DFT results

amorphous indium gallium zinc oxide with an atomic ratio of In:Ga:Zn = 3:2:1, In atom (with a share of the trapped electrons; neighbours O at 2.09, 2.10, 2.22 and 2.22 Å; nearest metal Ga at 2.70 Å; 3.15 Å from the defect) at interstitial H (charge -1; as a hydroxyl; nearest metals Ga at 2.3 Å, In at 2.3 Å, In at 2.6 Å, In at 2.9 Å and Ga at 2.9 Å) by r²SCAN (remark: a learned potential made the glass; it may ionize in a larger cell; metals trap two of the electrons, and in HSE06 such forms are almost never as stable as charge +1) -> n$_s$(defect) − n$_s$(no defect) within the same atom's sphere 0.07
amorphous indium gallium zinc oxide with an atomic ratio of In:Ga:Zn = 2:1:3, In atom (with a share of the trapped electrons; neighbours O at 2.18, 2.20, 2.27 and 2.34 Å; nearest metal Zn at 2.80 Å; 4.44 Å from the defect) at interstitial H (charge -1; as a hydroxyl; nearest metals Zn at 2.3 Å, Zn at 2.3 Å, Zn at 2.5 Å, Zn at 2.6 Å and Zn at 2.8 Å) by r²SCAN (remark: a learned potential made the glass; metals trap two of the electrons, and in HSE06 such forms are almost never as stable as charge +1; includes a lasting rearrangement of the glass) -> n$_s$(defect) − n$_s$(no defect) within the same atom's sphere 0.14
amorphous indium gallium zinc oxide with an atomic ratio of In:Ga:Zn = 2:1:1, Ga atom (with a share of the trapped electrons; neighbours O at 1.90, 1.91 and 1.96 Å; nearest metal In at 2.80 Å; 1.46 Å from the defect) at an O vacancy holding one H (charge -1; as H on metal; the missing O was bonded to 1 In, 1 Ga and 1 Zn; nearest metals Ga at 1.5 Å, In at 1.8 Å, Zn at 2.1 Å, In at 3.6 Å and In at 3.6 Å) by r²SCAN (remark: a learned potential made the glass; it may ionize in a larger cell; metals trap two of the electrons, and in HSE06 such forms are almost never as stable as charge +1) -> n$_s$(defect) − n$_s$(no defect) within the same atom's sphere 0.09
In-Ga-O in the amorphous phase (In:Ga at. ratio 1:1), Ga atom (with a share of the trapped electrons; neighbours O at 1.90, 1.90 and 1.97 Å; nearest metal In at 2.71 Å; 1.44 Å from the defect) at an O vacancy with one H 2.1 Å away (charge -1; as H on metal; the missing O was bonded to 1 In and 2 Ga; the metals nearest to the vacant site are Ga at 1.4 Å, In at 1.7 Å, Ga at 2.5 Å, Ga at 3.4 Å and Ga at 3.4 Å) by r²SCAN (remark: a learned potential made the glass; the structure isn't a minimum in HSE06; metals trap two of the electrons, and in HSE06 such forms are almost never as stable as charge +1) -> n$_s$(defect) − n$_s$(no defect) within the same atom's sphere 0.10